the gas-phase addition MoO2(acac)2 + N2H4 → MoO(NH2NH)(acac)2(OH), acac: acetylacetonate
functional: PW6B95-D3(BJ)//ωB97X-D3(BJ)
remark: not checked against measurements
enthalpy change from reactants to products at 298 K: -9.3 kJ/mol

one Zr atom on suspended single-layer 1H-MoTe2 containing one Mo vacancy, relaxed adsorbed position, 62 atoms per periodic cell of the sheet
functional: r2SCAN+rVV10
HOMO energy relative to the vacuum level on the atom's side: -4.21 eV
LUMO energy relative to the vacuum level on the atom's side: -3.88 eV

clean InAs(001)-β2(2×4), reaction AsH2C(CH3)3(g) → AsHC(CH3)3* + H* (dissociative adsorption) at the two atoms of one dimer (bare As and bare As), the dimer is a top one, 2.96 nm² cell
functional: HSE06-D3(BJ)//r2SCAN+rVV10
remark: not checked against measurements
reaction energy relative to the separated reactants: -0.58 eV
energy change from the separated reactants to the product, at the best site located: -1.26 eV

amorphous InGaZnO_x (In/Ga/Zn molar ratio 1/1/2), In atom (bonded to 6 O at 2.12 to 2.39 Å), non-defective cell, melt-quench realization 8
functional: HSE06 on r2SCAN geometries
remark: such values missed their lab check, which had only other elements; a learned potential made the glass
indium-115 quadrupolar coupling C_Q: 184 MHz

antiferrodistortive SrTiO3, Nb atom occupying a Ti lattice site, charge +1, atom: O with 1 Nb at 1.96 Å, 1 Ti at 2.01 Å and 4 Sr at 2.67 to 2.94 Å, 2.0 Å from the defect
functional: PBEsol ΔSCF on r2SCAN geometries
remark: such values missed their lab check
ΔE_B(O 1s) relative to the same site in the perfect lattice: 0.29 eV
O 1s XPS chemical shift vs. the mean of all oxygen sites in the defect-free crystal: 0.29 eV

monoclinic ZrO2 in P21/c, Ge on Zr's site next to interstitial F, charge 0, spin 1/2, about C1 symmetry, nucleus: O with 1 O at 2.07 Å and 3 Zr at 2.21 to 2.25 Å, part of the defect and with the most spin
functional: DD-PBE0 on HSE06 geometries
remark: a lower, rearranged state exists
a_iso(¹⁷O): -51.3 MHz
¹⁷O anisotropic hfi parameter (A∥ − a)/2: -96.4 MHz
¹⁷O quadrupolar coupling constant C_Q: -8.94 MHz
site spin magnetisation (Voronoi-cell integration): 0.605 electrons

wurtzite Al0.67Sc0.33N with C on 4.17% of the anion sites and O on 4.17% of the anion sites, stress-free, one quasi-random Al32Sc16C2N44O2 cell, uniform polarization reversal through the layered hexagonal structure
functional: DFT (PBEsol)
remark: not checked against measurements
ferroelectric switching barrier: 56.9 meV per formula unit
ΔE(reversed − initial), same dopant site occupancy: 20.3 meV per formula unit
half the switched polarization along c: 100.8 μC cm⁻²

3C-SiC in F-43m, cubic, Au atom occupying a Si lattice site, 3C polytype, charge -2, spin 1/2, about Cs symmetry, nucleus: Si with 4 C at 1.84 to 1.91 Å, 1.84 Å from the atom with the most spin, mean of 2 alike
functional: PBEsol on HSE06 geometries
remark: the isotropic part lacks core polarization
isotropic hyperfine constant a(²⁹Si): 8.06 MHz
anisotropic part b of the silicon-29 hyperfine interaction (where A∥ = a + 2b): -0.25 MHz

a single Mn adatom on monolayer 1T-SnS2
functional: r2SCAN+rVV10
remark: may depend on the cell and k-mesh
nearest S neighbor distance in the transition-state geometry of the most favorable hop: 2.32 Å
perpendicular height at the transition state for the most favourable hop, referenced to the clean surface's highest atom: 1.04 Å
Bader charge at the saddle point of the lowest-barrier hop: 1.18 e
magnitude of the Hirshfeld atomic spin population N↑ − N↓ of the adatom at the easiest hop's saddle point: 4.51 Bohr magnetons

Se_N at an interfacial N dangling bond with three Ga back-bonds in Al2O3/GaN(0001), distance from interface 2 1.2 Å, within GaN, (000-1) N-face in contact with Al2O3
functional: HSE06 hybrid DFT
remark: one site in one model; not checked against measurements
passivation reaction energy (negative if exothermic) exchanging atoms with trigonal Se and N2 molecules (Fermi level at mid-gap of GaN): -1.31 eV

amorphous In-Ga-O with In:Ga = 1:1, In atom (bonded to 6 O at 2.06 to 2.49 Å), non-defective cell, melt-quench realization 7
functional: r2SCAN meta-GGA
remark: such values missed their lab check, which had only other elements; a learned potential made the glass
indium-115 quadrupolar coupling C_Q: 342 MHz
η_Q: 0.52

cobalt silicide CoSi2 in Fm-3m, cubic, fluorite, sheared on the (110) plane in the [1-10] direction, all other stresses relaxed to zero
functional: r2SCAN meta-GGA
remark: past the first instability in r2SCAN
relative volume change at 21% shear strain: 1.2 %
relative volume change at 24.5% shear strain: 1.6 %
relative volume change at 28% shear strain: 2.1 %
relative volume change at 31.5% shear strain: 2.7 %
relative volume change at 35% shear strain: 3.3 %
relative volume change at 38.5% shear strain: 4.1 %

the aqueous oxidation of the Si-Si bond of SiF3-Si(SiH3)(GeH3)2 (a cluster model of SiGe) by HO2⁻, 3 further explicit waters, etchant at 1 mol/L, multistep oxidation
functional: ωB97M-V/C-PCM//B3LYP-D4
remark: this method missed its lab check; no saddle was found, so a constrained structure stands in for it
ΔG‡(TS1) vs. separated reactants (Si–O formation, 25 °C): 25.7 kJ/mol

amorphous Ga-Zn-O with Ga:Zn = 1:5, Zn atom (bonded to 4 O; 2.58 Å from the defect) at an O vacancy holding two H (charge +2; as one H on metal and a hydroxyl; the missing O was bonded to 2 Ga and 1 Zn; nearest metals Ga at 1.7 Å, Zn at 2.0 Å, Ga at 2.9 Å, Zn at 3.0 Å and Ga at 3.3 Å)
functional: r2SCAN meta-GGA
remark: not checked against measurements; a learned potential made the glass; without the cell's charged background, about 0.2 eV higher per unit of positive charge; with the core hole its sign may differ
Zn 1s XPS binding energy shift (initial-state approximation) referenced to the mean of all Zn sites in the defect-free film: -0.22 eV
defect-induced initial-state shift in the Zn 1s binding energy of the same atom: 0.54 eV

amorphous Ga-Zn-O with Ga:Zn = 1:2, O atom (bonded to 1 Ga and 3 Zn; 3.09 Å from the defect) at an O vacancy holding two H (charge +2; as one H on metal and a hydroxyl; the missing O was bonded to 4 Zn; nearest metals Zn at 1.8 Å, Zn at 1.9 Å, Zn at 2.1 Å, Zn at 2.4 Å and Zn at 3.4 Å)
functional: LAK on r2SCAN geometries
remark: such values missed their lab check; a learned potential made the glass
¹⁷O C_Q: 2.04 MHz

hydroxylated monoclinic HfO2(001), with 7.6 bridging OH per nm², O atom (bonded to C, and to Hf of the surface) of intact adsorbed acetic acid, coverage 0.95 per nm²
functional: HSE06 ΔSCF on r2SCAN+rVV10 geometries
remark: its lab check passed, but had no case like this; at best metastable, as a reacted form is lower
O 1s BE (vs. E_vac of the adsorbate-free surface, one-point calibration to experiment): 537.87 eV
O 1s BE shift from the substrate signal: 2.56 eV

a single Co adatom on Cu(110) under 3% of biaxial tension
functional: transition-state theory on RPBE with r2SCAN+rVV10's prefactor
remark: not checked against measurements; the adatom is metastable, as it's lower once it enters or rearranges the surface
hop frequency per pathway in the easiest direction at 25 °C: 4.3e+07 s⁻¹
hop frequency per pathway in the easiest direction at 100 °C: 3.8e+08 s⁻¹
hop frequency per pathway in the easiest direction at 250 °C: 4.7e+09 s⁻¹
hop frequency per pathway in the easiest direction at 400 °C: 1.9e+10 s⁻¹

thermal ALD of TiSi2 on Si/Ti-terminated C54-TiSi2(131) (axes a < b < c) from Ti(CH3)2Cp2, then Si2H6, doses: 10 Pa for 2 s then 100 Pa for 10 s, with 5 s purges
functional: a mean-field microkinetic model on optB88-vdW//rev-vdW-DF2 (worse than guessing on published processes)
remark: this model missed its lab check; the model has no sink for the precursor's carbon, so any that stays limits growth; saturation is unsure, as dense layers rebuild the surface; no growth of TiSi2, with solid C favoured; that may be false, as this functional puts deposition too far uphill
net number of Si atoms deposited per unit area per cycle at 400 °C: 0.00 atoms/nm²
net number of Ti atoms deposited per unit area per cycle at 400 °C: 0.00 atoms/nm²

Co monomer at an A step (square microfacet) on Ru(0001)
functional: r2SCAN+rVV10
remark: this method missed its lab check on metal adatoms; the slab's magnetism may be an artefact
adsorption energy at the base of the step, with respect to an isolated atom (negative means binding): -4.939 eV

α-quartz SiO2 in P3221, trigonal, Os atom occupying a Si lattice site, charge -1, spin 3/2, about C2 symmetry, nucleus: O with 2 Si at 1.61 to 1.63 Å, 3.47 Å from the atom with the most spin, mean of 2 alike
functional: r2SCAN on HSE06 geometries
¹⁷O quadrupolar coupling constant C_Q: -5.56 MHz
site spin magnetisation (Voronoi-cell integration): 0.001 electrons

o-phase Hf0.5Zr0.5O2(100) on an amorphous SiO2 layer, O atom (bonded to 3 Si at 1.80 to 1.86 Å; 4.7 Å from the defect's centre; 4.7 Å into the amorphous SiO2 from the other interface) at an O vacancy (charge +2; 4.6 Å into the amorphous SiO2 from the interface) in a stack
functional: PBEsol ΔSCF on HSE06 geometries
remark: atoms' shifts narrowly missed their lab check; one small model of the interface; the alloy is an ordered stand-in; atoms move off their sites; includes this model's interface dipole
final-state (screening) component of the O 1s binding-energy shift with respect to the mean peak position inside the orthorhombic Hf0.5Zr0.5O2 without the defect: 1.10 eV

ClF3 adsorbed on bare Ta(110), coverage 0.81 per nm², reacted: split into Cl (on Ta) and 3 × F (on Ta), 3 Cl-F bonds opened
functional: r2SCAN+rVV10
remark: this method missed its lab check
adsorption energy of the reacted state relative to the gas-phase molecule (negative if exothermic): -16.39 eV

amorphous InGaZnO_x (In/Ga/Zn molar ratio 3/1/1), Zn atom (bonded to 5 O; to 4 O without the defect; 3.68 Å from the defect) at an O vacancy with one H 3.6 Å away (charge -1; as H on metal; the missing O was bonded to 2 In and 1 Zn; the metals nearest to the vacant site are In at 1.6 Å, In at 2.1 Å, In at 2.2 Å, Zn at 2.6 Å and Zn at 3.1 Å)
functional: r2SCAN meta-GGA
remark: not checked against measurements; a learned potential made the glass; it may ionize in a larger cell; metals trap two of the electrons, and in HSE06 such forms are almost never as stable as charge +1; without the cell's charged background, about 0.2 eV higher per unit of positive charge; with the core hole its sign may differ
Zn 1s XPS binding energy shift (initial-state approximation) referenced to the mean of all Zn sites in the defect-free film: -0.02 eV
defect-induced initial-state shift in the Zn 1s binding energy of the same atom: 0.13 eV

[Zr(HPO4)2(OH)(H2O)2]⁻ dissolved in water, pentagonal bipyramidal, singlet, ligand bound by 4 phosphoryl O, protonated at phosphoryl O ×2; ligand, in any protonation state: phosphate
functional: B3LYP-D4/C-PCM with no outer waters
minimum bond length between Zr and the ligand's phosphoryl O: 2.172 Å
longest Zr–O_phosphoryl bond length: 2.199 Å
r(Zr-OH): 1.969 Å
shortest zirconium–water bond length: 2.269 Å
d_max(Zr–OH2): 2.346 Å

gas-phase ligand exchange ScCl3 + Si(CH3)3(N(CH3)2) → Sc(N(CH3)2)Cl2 + SiCl(CH3)3
functional: ωB97X-D3(BJ)
ΔS_rxn at 298 K and 1 bar: -0.3 J/(mol K)
ΣZPE(products) − ΣZPE(reactants): -0.9 kJ/mol

non-crystalline Zr2Al2O7, one Kr atom, at the bottleneck in one periodic cell, closest contact 2.47 Å between Kr of the gas and O of the glass, opening centred 0.98 Å from the nearest atom of the undisturbed structure
functional: rev-vdW-DF2 on r2SCAN+rVV10 geometries
remark: not checked against measurements; a learned potential made the glass; bonds of the glass change; what the saddle joins is unconfirmed; the barrier is only a lower bound for its path; a lower path may be missing
bottleneck energy of the easiest permeation path through the glass, relative to the permeant in vacuum: 5.75 eV
overall diffusion barrier along the optimal minimum-energy path (MEP) through the glass, referenced to the lowest-energy site: 3.72 eV

amorphous InGaZnO4 surface at a coverage of 6.9 OH per nm², adsorbed product of the step O-Hf(NEtMe)3* + H2O → O-Hf(NEtMe)2(OH)* + HNEtMe (earlier: Hf(NEtMe)4 binds at O-H and loses NEtMe as HNEtMe), coverage = 0.86/nm2
functional: r2SCAN on r2SCAN+rVV10 geometries
remark: one small patch, and a learned potential made the glass; the surface is metastable, as it has a lower form; the product may have lower forms
ΔE_vac (adsorbate-covered minus adsorbate-free surface): 0.14 eV

interstitial hydrogen close to the interface between Al2O3 and In0.5Ga0.5As(110), 0.3 Å into the amorphous Al2O3 from interface 2, the lower (110) face of In0.5Ga0.5As against Al2O3, bonded to 1 As at charge +1, bonded to 1 As at charge -1
functional: HISS
remark: one site in one model; one charge is only metastable; includes a wider rearrangement of the stack; the same calculation in HSE06 missed its lab check
(0/-1) charge transition level above the VBM of In0.5Ga0.5As: 1.21 eV

AlN(10-10) carrying 8.6 × 10¹⁴ HCl cm⁻² on a termination of one OH per top Al and one H per top N, removal of one surface atom as AlCl3(g), 0.93 nm² surface cell
functional: rev-vdW-DF2//r2SCAN+rVV10
remark: not checked against measurements; a rebuilt layer, which a real surface needn't reach; an upper bound; the starting surface has a lower form
E_removal (easiest site found, any ligands from the surface): 2.59 eV

breaking of the silicon-silicon bond in Si(SiH3)F2-SiH3 (a molecular model of silicon) by the OH⁻ ion in water, 1 M etchant, 4 more waters treated explicitly, associative channel
functional: ωB97M-V/SMD//B3LYP-D4
remark: this method missed its lab check; the change with temperature is unreliable
overall free-energy barrier ΔG‡ (80 °C, largest climb from the reactants or any earlier minimum): 41.8 kJ/mol
log10 of the per-bond transition state theory rate in s⁻¹ at 80 °C in 1 M etchant: 6.7

TiTaN2 in I41/amd, Rh on Ti's site, an ordered alloy
functional: optB86b-vdW on r2SCAN geometries
remark: not checked against measurements
solution energy of Rh relative to bulk Rh and bulk Ti: 4.80 eV

layered hexagonal (held flat) AlN with Mg on 8.33% of the cation sites and Hf on 8.33% of the cation sites, clamped to the wurtzite phase's (0001) plane at -3% biaxial strain, one quasi-random Al40Mg4Hf4N48 cell
functional: r2SCAN+rVV10
effective coordination of Al atoms: 3.2
d_mean(Al), bond length: 1.771 Å
effective coordination of Mg atoms: 3.5
d_mean(Mg), bond length: 1.912 Å
effective coordination of Hf atoms: 3.8
d_mean(Hf), bond length: 1.964 Å